Computed values

With r2SCAN, we obtain for intermetallic Sr5In2 [#72] a B0 of 21 GPa.